Simulation summary

Sr2RuRhSi2 (P-4m2), neutral B in an interstitial position (B_i), 24 atoms per supercell, pure elements as reference / mBEEF (remark: doubtful: it includes the strain energy of another functional's geometry) / defect formation enthalpy ΔHf: 1.25 eV
MgHfNi4 (F-43m), neutral H interstitial, 24-atom cell, from the pure elements / LDA (remark: doubtful: it includes the strain energy of another functional's geometry) / defect formation enthalpy ΔHf: -0.04 eV
Mo4Cr5 (I4/mmm), neutral Mo vacancy, 27-atom cell, Mo-rich / HSE06 (remark: doubtful: it includes the strain energy of another functional's geometry) / defect formation enthalpy ΔHf: 3.71 eV
MgIr2O6 (P4_2/mnm), neutral Ir vacancy defect (VIr), 36 atoms per supercell, pure elements as reference / PBEsol / defect formation enthalpy ΔHf: 5.42 eV
SrCaU2O8 (P2/m), neutral O vacancy (site 2 of 4), 24-atom cell, from the pure elements / PBEsol / defect formation enthalpy ΔHf: 3.31 eV
SrScSb (P4/nmm), neutral interstitial Sr (Sr_i), 24 atoms per supercell, pure elements as reference / PBEsol / defect formation enthalpy ΔHf: 2.83 eV
MgZn3SSe3 (P3m1), neutral Zn vacancy defect (VZn) (next to 4 Se), 32 atoms per supercell, pure elements as reference / MACE-MPA-0 (machine-learned potential) / defect formation enthalpy ΔHf: 2.90 eV
CsSnF3 (Pnma), neutral Cs vacancy defect (VCs), 40 atoms per supercell, pure elements as reference / r²SCAN+D3(BJ)-ATM (remark: doubtful: it includes the strain energy of another functional's geometry) / defect formation enthalpy ΔHf: 5.05 eV